amorphous ternary oxide containing gallium and zinc in a mole ratio of 1 to 1, O atom (bonded to 2 Ga and 2 Zn; to 2 Ga and 1 Zn without the defect; 2.78 Å from the defect) at interstitial H (charge -1; as H on metal; nearest metals Zn at 1.7 Å, Zn at 1.8 Å, Ga at 3.0 Å, Ga at 3.1 Å and Ga at 3.1 Å) by HSE06 on r2SCAN geometries (remark: such values missed their lab check; a learned potential made the glass; usually not the lowest form at this charge) -> electric quadrupole coupling constant C_Q of the O-17 nucleus 4.40 MHz
non-crystalline In–Ga–Zn oxide with [In]:[Ga]:[Zn] = 2:1:2, O atom (bonded to 1 Ga and 2 Zn at 1.91 to 1.97 Å), defect-free, quenched sample 6 by LAK on r2SCAN geometries (remark: such values missed their lab check; a learned potential made the glass) -> electric quadrupole coupling constant C_Q of the O-17 nucleus -1.82 MHz